Computed values

formula, space group, system, method, distance between the Co-Co neighbours that the load stretches most (at 0% shear strain) [Å], distance between the Co-Co neighbours that the load stretches most (at 1.4% shear strain) [Å], distance between the Co-Co neighbours that the load stretches most (at 3.5% shear strain) [Å], distance between the Co-Co neighbours that the load stretches most (at 7% shear strain) [Å], distance between the Co-Co neighbours that the load stretches most (at 10.5% shear strain) [Å], distance between the Co-Co neighbours that the load stretches most (at 14% shear strain) [Å]
cobalt monoaluminide, "Pm-3m, No. 221", "in shear on (112) along [-1-11], other stresses relaxed", r²SCAN, 2.820, 2.841, 2.876, 2.936, 2.999, 3.064
cobalt metal, "Fm-3m, No. 225", "in shear on (111) along [-1-12], other stresses relaxed", GGA-PBEsol, 2.452, 2.460, 2.472, 2.496, 2.525, 2.558